Calculations on Nd2W3O12 (space group Pbcn) with DFT-r2SCAN yield a modulus of rigidity (G) of 13 GPa and an E-modulus of 34 GPa.
Calculations on PtGeSe (space group Pca21) with r2SCAN+rVV10 yield a bulk modulus of 140 GPa.